Computed values

near-interface Sn_In plus F in an a-HfO2/a-In2O3 stack, 6.6 Å from interface 1 on the amorphous In2O3 side | r²SCAN (remark: one site in one model; a metastable level in HSE06; the glass itself may hold the carrier; the passivant doesn't stay bonded at the defect; includes a wider rearrangement of the stack; the same calculation in HSE06 missed its lab check) | thermodynamic transition level ε(+1/0) relative to the valence band maximum of amorphous In2O3: 0.22 eV